COOH adsorbed on Ru(0001) with a precoverage of 9.8 CO nm⁻², periodic surface cell of 1.02 square nanometres / optB88-vdW//rev-vdW-DF2 (remark: the same calculation in rev-vdW-DF2 missed its lab check on clean surfaces) / formation energy relative to H2O(g), CH4(g) and H2(g) 1.19 eV / adsorption energy relative to that on the clean surface (positive = destabilized) 0.23 eV